formula, space group, system, theory, remark, ΔE_sub [eV]
TiPt3S8, P-3m1, "Bi-for-Pt substitution (Bi(Pt)) (site 1 of 2), 1 in 12", r2SCAN+D3(BJ), -, 1.69
Rb2PdI2Br4, I4/mmm, "Te substituting for Br, 1 in 16", DFT (PBEsol), doubtful, 1.22